Computed values

Ga5Te3S2 (I4/mmm), at p = 4 GPa | DFT-LDA | theoretical electronic band gap: 0.00 eV
InGaO3 (R3c) | RPBE | theoretical electronic band gap: 1.60 eV; vs measured: InGaO3 (β-Ga2O3 type, C2/m): band gap = 3.3 eV (approximate)
SnGe3 (P-6m2), +1% biaxial strain in the (0001) plane | B3PW91 (remark: doubtful) | theoretical electronic band gap: 0.36 eV
SrMgHfZrO6 (Pmm2) | HSE06@PBE | theoretical electronic band gap: 4.44 eV
Fe7Co (Im-3m), +1% biaxial strain parallel to (001) | DFT (PBEsol) | theoretical electronic band gap: 0.00 eV
BaSrZr2O6 (Pmm2) | HSE06@PBE | theoretical electronic band gap: 5.14 eV
rhombohedral tungsten disulphide, +2.4% [1-100]/[0001] shear strain | GW (G0W0 from PBEsol) | theoretical electronic band gap: 1.35 eV; vs measured: unstrained WS2 (3R, R3m): optical gap = 2.07 eV
SnC2O6 (C2) | HSE06@PBE | theoretical electronic band gap: 4.62 eV
Ga4Al2P5As (Cm), -1% biaxial strain parallel to (001) | DFT (PBE) | theoretical electronic band gap: 1.38 eV
zinc-blende ZnSe (F-43m) | HSEsol | theoretical electronic band gap: 2.38 eV; vs measured: band gap = 2.8 eV (0 K)
TiVSi4 (Amm2), ε_[001] = -3%, uniaxial | DFT (PBE) | theoretical electronic band gap: 0.00 eV
MoSSe, nanosheet | HSE06 hybrid DFT (remark: doubtful: the step to a band edge, which was taken from another method's bands, may not hold here) | theoretical electronic band gap: 0.00 eV
Ge2OF2 (C2/m), -0.5% biaxial strain parallel to (001) | HSE06@PBE | theoretical electronic band gap: 4.04 eV
In3GaSe4 (P3m1), +1% biaxial strain in the (11-20) plane | HSE06@PBE | theoretical electronic band gap: 0.96 eV
MgHgZnS3 (P3m1), -0.8% biaxial strain parallel to (0001) | DFT-LDA | theoretical electronic band gap: 0.87 eV
Cu2AlSe2 (I4/mmm) | PW91 | theoretical electronic band gap: 0.00 eV
cadmium pyroarsenate (C2/m), at the lattice parameters of Cu2As2O7 | DFT (PBEsol) | theoretical electronic band gap: 1.24 eV
Pt3PdGe2Si2 (Pm), +1.6% uniaxial strain along [100] | r²SCAN+rVV10 | theoretical electronic band gap: 0.00 eV
Zr3Nb3C2N4 (P4mm), ε_biax = +3% in the (001) plane, all other strains zero | DFT (PBE) | theoretical electronic band gap: 0.00 eV
lithium tetrachlorogallate (C2/m), +3% strain along [010], no Poisson relaxation | PBE+D3(BJ) | theoretical electronic band gap: 3.17 eV
B2 AuCd (Pm-3m) | LDA (VWN) | theoretical electronic band gap: 0.00 eV
Sc2InGa2N5 (R-3m) | DFT (PBEsol) | theoretical electronic band gap: 0.91 eV
GeSiN2O (Cc) | HSE06+D3(BJ)-ATM | theoretical electronic band gap: 5.45 eV
GeSi5 (I-4m2), at p = 1 GPa | DFT (PBEsol) | theoretical electronic band gap: 0.41 eV